Computed values

We ran OFR2 on tetragonal Mg₄RbPAs₂ (No. 123) (remark: doubtful) and found that its electron effective mass is 0.38 m_e.

When tetragonal Zn₃Mg₂S₅ (No. 119) is calculated with MS1, the electron effective mass is 0.23 m_e.

When Sr2LuIn3O8 (R-3m) is calculated with GGA-PBEsol, the electron effective mass is 0.30 m_e.

When rhombohedral MgCaPH (No. 166) (+1% isotropic strain within the (0001) plane) is calculated with r²SCAN, the electron effective mass is 0.50 m_e.

When chalcopyrite ZnGeP₂ (No. 122) (-0.5% isotropic strain within the (110) plane) is calculated with vdW-DF2, the electron effective mass is 0.04 m_e.

We ran GGA-PBEsol on triclinic BiSbSe₃ (No. 2) and found that its electron effective mass is 0.11 m_e.

We ran rVV10 on monoclinic C₁₄H₁₀Br₂ (No. 14) and found that its electron effective mass is 2.69 m_e.

We ran N12 on monoclinic C₁₀H₆Tl₂F₄N₄ (No. 12) and found that its electron effective mass is 2.55 m_e.

We ran HSE06+D3(BJ) on triclinic C₁₄H₁₈Br₂N₂Pd (No. 2) (remark: doubtful) and found that its electron effective mass is 5.40 m_e.

When monoclinic InCuBr₄ (No. 12) is calculated with r2SCAN+D3(BJ), the electron effective mass is 0.43 m_e.

When orthorhombic TlK₂PO₄ (No. 44) (-1.5% isotropic strain within the (001) plane) is calculated with r2SCAN+D3(BJ) (remark: doubtful), the electron effective mass is 1.11 m_e.

We ran LDA on orthorhombic WMo₃Te₈ (No. 44) (-0.8% axial strain in the [100] direction) (remark: doubtful) and found that its electron effective mass is 0.45 m_e.

When wurtzite GaP is calculated with r²SCAN (remark: doubtful), the electron effective mass is 0.19 m_e. In experiments on GaP (F-43m), the electron mass is 0.34 m_e (300 K, optical).

When monoclinic MnScBr₅ (No. 15) is calculated with HISS (remark: doubtful), the electron effective mass is 2.21 m_e.

We ran r2SCAN+D3(BJ) on orthorhombic C₁₄H₈N₂Se₃ (No. 29) (at p = 2 GPa) (remark: doubtful) and found that its electron effective mass is 2.48 m_e.

We ran AK13 on trigonal NiPt₂Ti₃Si₃ (No. 156) and found that its electron effective mass is 0.58 m_e.